First-principles data

* tetragonal Ti3Cu2Ga (P4/mmm), Hg_Ga defect, 1 in 4: r²SCAN+SOC substitution energy 1.16 eV
* MgLa3Al (Cmcm): PET-OMat-S (machine-learned potential) formation energy per atom -0.18 eV per atom
* Pt5In2 (Cccm): r²SCAN formation energy per atom -0.42 eV per atom
* FrSnBr3 (Pm-3m), neutral Br vacancy, 35-atom cell, from the pure elements: r²SCAN (remark: doubtful) energy of formation 3.05 eV
* Ni2PTe2 (P63/mmc): PBEsol+DMFT largest long-lived d-shell local moment in the paramagnetic state 0.053 μB, largest unscreened (instantaneous) d-shell local moment 1.014 μB
* monoclinic KNa2H3Cl6 (C2/m): rSCAN computed band-gap energy 6.01 eV
* orthorhombic Hg2SeTe (Fdd2): LDA computed band-gap energy 0.00 eV
* tetragonal Hf4CN (I4_1md), (110) slab, 10.7 Å film: r²SCAN density of states N(E) averaged over approximately EF ± 0.2 eV 0.603 states/eV per atom
* orthorhombic GaAlS3 (Cmc2_1), two-dimensional structure, 1 layer: HSEsol computed min. direct gap 3.993 eV, hole conductivity effective mass (directional harmonic mean) 0.538 m_e
* Ga3Al2P2As3 (C2): GFN1-xTB (tight binding) VRH shear modulus G 32.45 GPa, VRH-averaged elastic modulus E 83.24 GPa, Poisson's ratio from the Hill-averaged bulk and shear moduli 0.282, empirically predicted hardness HV 4.900 GPa
* tetragonal Ca2MgAu (P4/mmm): PBEsol mean Fermi velocity ⟨vF⟩ 4.758 10⁵ m/s, VRH shear modulus G 17.99 GPa, VRH-averaged elastic modulus E 45.88 GPa, C11 65.28 GPa, C12 23.28 GPa, C13 27.46 GPa
* monoclinic W3MoSe4Te4 (Pm), Br_Te defect (site 3 of 4), 25% Br: r²SCAN+rVV10 density of states N(E) averaged over approximately EF ± 0.4 eV 0.249 states/eV per atom
* Mg2Zn3SSe4 (Imm2): PBEsol volume per atom 23.1 Å³/atom
* rhombohedral Mg4Ag3Sn (R-3m): MACE-MPA-0 (machine-learned potential) (remark: without LO-TO splitting) maximum zone-center phonon frequency (no LO-TO splitting) 209 1/cm
* tetragonal Li2AgAsS4 (I-42m), (100) slab, 5.5 Å film: GAM electron affinity 3.73 eV
* rhombohedral CsBrF6 (R-3m): vdW-DF (remark: doubtful) conduction-band effective mass 3.17 m_e
* orthorhombic Fe3Ni4Pd (Cmmm): EAM (force field) K0 145 GPa
* monoclinic LiLa2SbO6 (P2_1/c), V_Li^0 defect, 40-atom cell: PBEsol total spin moment per cell 0.996 μB, largest atomic spin magnetic moment 0.073 μB
* rhombohedral GaAl6P7 (R3), V_Al^0 defect (site 2 of 2), 28-atom cell, from the pure elements: vdW-DF2 energy of formation 5.01 eV
* Al4As3Sb (Amm2), P substituting for Sb, 1 in 4: SCAN+rVV10 (remark: doubtful: it includes the strain energy of another functional's geometry) substitution energy -1.22 eV
* tetragonal Co2NiAl (P4/mmm), Cd_Al defect, 1 in 8: PBEsol density of states N(E) averaged over approximately EF ± 0.4 eV 1.176 states/eV per atom, spin polarization near EF -64.40 %, total spin moment per cell 23.45 μB, largest atomic spin magnetic moment 1.412 μB
* CsKPt2O4 (Amm2), (010) surface, 12.7 Å film: optPBE-vdW vacuum work function 3.72 eV
* hexagonal Hf6MnP2 (P-62m): MS-B86bl net spin moment 0.16 μB/atom
* Fe3Pt2Pd (P4/mmm), (101) surface, 10.4 Å film: EAM (force field) surface energy 2.50 J/m2